amorphous HfO2 with 6.7 OH per nm², reaction [C6H5O3P]H* + Hf(NMe2)4 → [C6H5O3P]Hf(NMe2)3* + HNMe2 (Hf(NMe2)4 = tetrakis(dimethylamido)hafnium) at a full inhibitor layer of phenylphosphonic acid (bound by PhPO3H2 + OH* → PC6H5O3* + H* + H2O; 3.3 per nm²), 1.19 nm² cell / optB88-vdW//r2SCAN+rVV10 (remark: not checked against measurements; one patch of a glass that a learned potential made) / reaction energy to the adsorbed products, relative to the separated reactants -0.93 eV
hydroxylated rutile SnO2(110), with 4.7 terminal OH and 4.7 bridging OH per nm², reaction O-H* + MoF6 → O-MoF5* + HF, 1.29 nm² cell / r2SCAN+rVV10 (remark: not checked against measurements; sensitive to the slab's thickness) / ΔE_rxn (separated reactants → separated products, surface annealed) -0.35 eV
bare W(110), reaction MoCl5 → MoCl5* (between the inhibitors) at a full inhibitor layer of FC6H4NH2 (bound by FC6H4NH2 → C6H5NF* + ½ H2; 2.7 per nm²), 1.48 nm² cell / optB88-vdW//r2SCAN+rVV10 (remark: not checked against measurements; the inhibitors move aside, over an unknown barrier) / reaction energy to the adsorbed products, relative to the separated reactants -3.66 eV
amorphous SiO2 with 4.1 OH/nm² after O-H* + Ru(cymene)(chd) → O-Ru(cymene)(chd·H)*, reaction Ru(cymene)(chd·H)* + H2 → Ru(chd·H)(H2)* + cymene (with further changes of bonds), 1.45 nm² cell / rev-vdW-DF2//r2SCAN+rVV10 (remark: not checked against measurements; one patch of a glass that a learned potential made; other bonds change too; the precursor's own reaction is doubtful; the slab has a lower form) / reaction energy to the adsorbed products, relative to the separated reactants 0.71 eV / energy of the separated products relative to the separated reactants 1.59 eV / ΔE_des (gaseous product) 0.88 eV
clean TiN(100) surface, reaction [C4H9S]* + GaCl3 → Cl* + [C4H9S]GaCl2 at a full inhibitor layer of butanethiol (bound by BuSH → C4H9S* + ½ H2; 5.6 per nm²), 1.78 nm² cell / optB88-vdW//r2SCAN+rVV10 (remark: not checked against measurements; in the adsorbed product the ligand only bridges to the surface; other bonds change too; the reference layer relaxed to a lower form) / reaction energy to the adsorbed products, relative to the separated reactants -0.32 eV
Al2O3 (amorphous, bare surface), reaction Ru(PhEt)(Et-chd) → Ru(PhEt)* + Et-chd (Ru(PhEt)(Et-chd) = (1-ethyl-1,4-cyclohexadiene)(ethylbenzene)ruthenium), 1.11 nm² cell / rev-vdW-DF2//r2SCAN+rVV10 (remark: not checked against measurements; one patch of a glass that a learned potential made) / reaction energy to the adsorbed products, relative to the separated reactants -0.49 eV / energy of the separated products relative to the separated reactants 0.38 eV
bare Co(0001) surface, reaction C2H3O2* + H2 → AcOH + H* at a full inhibitor layer of acetic acid (bound by AcOH → C2H3O2* + ½ H2; 6.8 per nm²), 1.47 nm² cell / RPBE//r2SCAN+rVV10 (remark: r2SCAN+rVV10 missed its lab check on layers' densities and losses; other bonds change too) / energy of the separated products relative to the separated reactants -1.14 eV / ΔE_des (gaseous product) -1.12 eV
bare c-TaN(100) (distorted), reaction C4H12NSi* → CH3* + C3H9NSi* at a full inhibitor layer of bis(dimethylamino)dimethylsilane (bound by SiMe2(NMe2)2 → SiC4H12N* + C2H6N*; 1.3 per nm²), 1.54 nm² cell / r2SCAN+rVV10 (remark: this method missed its lab check on layers' densities and losses; a structure isn't fully relaxed; its electronic state is in doubt; the ideal slab's distortion is peculiar to this cell; the products may lie far above their lowest places) / reaction energy before product desorption 0.35 eV
bare Cu(111) surface, reaction [C8H17S]* + RuO4 → [C8H17S]ORuO3* at a full inhibitor layer of 1-octanethiol (bound by OctSH → C8H17S* + ½ H2; 6.1 per nm²), 1.48 nm² cell / rev-vdW-DF2//r2SCAN+rVV10 (remark: not checked against measurements) / reaction energy to the adsorbed products, relative to the separated reactants -0.16 eV
a-Ta2O5 with an OH site density of 4.7 sites/nm², reaction MoCl5 → MoCl4* + Cl* at a full inhibitor layer of trimethoxy(propyl)silane (bound by Si(nPr)(OMe)3 + H* → SiC5H13O2* + CH4O; 1.6 per nm²), 1.27 nm² cell / r2SCAN+rVV10 (remark: not checked against measurements; in the adsorbed product the ligand only bridges to the surface; one patch of a glass that a learned potential made; the slab has a lower form) / reaction energy to the adsorbed products, relative to the separated reactants -1.19 eV
amorphous WO3 slab with a surface OH density of 4.1 per nm², modeling the native oxide on tungsten, reaction MoCl5 → MoCl4* + Cl* at a full inhibitor layer of trimethoxy(propyl)silane (bound by Si(nPr)(OMe)3 + H* → SiC5H13O2* + CH4O; 2.0 per nm²), less one molecule per cell,, 1.46 nm² cell / rev-vdW-DF2//r2SCAN+rVV10 (remark: not checked against measurements; in the adsorbed product the ligand only bridges to the surface; one patch of a glass that a learned potential made) / reaction energy to the adsorbed products, relative to the separated reactants -0.61 eV
model of the native oxide film on cobalt, wurtzite CoO(0001) with bridging OH at a surface density of 5.7 nm⁻², reaction O-H* + Mo(PhEt)2 → O-Mo(PhEt)(PhEt·H)* (Mo(PhEt)2 = bis(ethylbenzene)molybdenum), 1.40 nm² cell / rev-vdW-DF2//r2SCAN+rVV10 (remark: not checked against measurements; this method nearly closes the oxide's gap) / reaction energy to the adsorbed products, relative to the separated reactants 0.12 eV
Si0.5Ge0.5(100) with OH on each dimer's Si and H on its Ge, on alternate sides of the row, reaction O-[C3H9Si]* + MoCl5 → O-MoCl4* + [C3H9Si]Cl at a full inhibitor layer of (dimethylamino)trimethylsilane (bound by SiMe3(NMe2) + H* → SiC3H9* + C2H7N; 3.3 per nm²), less one molecule per cell,, 1.22 nm² cell / optB88-vdW//r2SCAN+rVV10 (remark: not checked against measurements; one random arrangement of the alloy) / reaction energy to the adsorbed products, relative to the separated reactants 0.08 eV / energy of the separated products relative to the separated reactants -0.47 eV
bare CoSi2(111) with the surface stacking sequence Si/Co/Si, reaction MoCl5 → MoCl4* + Cl*, 1.10 nm² cell / optB88-vdW//r2SCAN+rVV10 (remark: not checked against measurements) / reaction energy to the adsorbed products, relative to the separated reactants -2.56 eV
bare Pt(111), reaction [C4H9S]* + MoCl5 → Cl* + [C4H9S]MoCl4 at a full inhibitor layer of butanethiol (bound by BuSH → C4H9S* + ½ H2; 5.4 per nm²), 1.67 nm² cell / optB88-vdW//r2SCAN+rVV10 (remark: not checked against measurements; its electronic state is in doubt) / reaction energy to the adsorbed products, relative to the separated reactants -1.01 eV
amorphous MoO3 with an OH density of 4.1 nm⁻², as a model of native Mo oxide, reaction [C5H5N]* + Ru(tmm)(CO)3 → [C5H5N]Ru(tmm)(CO)2* + CO (Ru(tmm)(CO)3 = tricarbonyl(trimethylenemethane)ruthenium) at a full inhibitor layer of pyridine (bound by pyridine → C5H4N* + H*; 2.0 per nm²), 1.46 nm² cell / HSE06-D3(BJ)//r2SCAN+rVV10 (remark: not checked against measurements; a structure isn't fully relaxed; one patch of a glass that a learned potential made) / reaction energy to the adsorbed products, relative to the separated reactants 0.97 eV
bare Ru(0001) surface, reaction MoO2(acac)2 → MoO2(acac)* + acac* (MoO2(acac)2 = bis(acetylacetonato)dioxomolybdenum), 1.57 nm² cell / rev-vdW-DF2//r2SCAN+rVV10 (remark: not checked against measurements) / reaction energy to the adsorbed products, relative to the separated reactants -3.54 eV
a-Si3N4 with 4.3 NH2/nm² and 4.3 NH/nm², reaction Ru(tmm)(CO)3 → Ru(tmm)(CO)2* + CO (Ru(tmm)(CO)3 = tricarbonyl(trimethylenemethane)ruthenium) at a full inhibitor layer of pinacolborane (bound by HBpin + H* → BC6H12O2* + H2; 1.7 per nm²), less one molecule per cell,, 1.16 nm² cell / HSE06-D3(BJ)//r2SCAN+rVV10 (remark: not checked against measurements; its edge-sharing tetrahedra may be unusually reactive; one patch of a glass that a learned potential made; the slab has a lower form) / reaction energy to the adsorbed products, relative to the separated reactants -0.13 eV / energy of the separated products relative to the separated reactants 0.25 eV
OH- and H-passivated Si(100)-(2×1) with one of each on every dimer and the OH groups lined up on a single side of the row, reaction O-H* + HfCl4 → O-HfCl3* + HCl at a full inhibitor layer of (dimethylamino)trimethylsilane (bound by SiMe3(NMe2) + H* → SiC3H9* + C2H7N; 3.4 per nm²), less one molecule per cell,, 1.18 nm² cell / ωB97M-V//r2SCAN+rVV10 (remark: not checked against measurements) / energy of the separated products relative to the separated reactants -0.61 eV
hydroxyl-covered hexagonal La2O3(0001) (OH coverage 10.0 nm⁻²), reaction [C6H6N]* + MoO2Cl2 → Cl* + [C6H6N]MoO2Cl at a full inhibitor layer of aniline (bound by aniline + OH* → C6H6N* + H2O; 3.3 per nm²), less one molecule per cell,, 1.20 nm² cell / rev-vdW-DF2//r2SCAN+rVV10 (remark: not checked against measurements; the slab has a lower form; the surface has many forms, and lower ones may exist) / energy of the separated products relative to the separated reactants -0.89 eV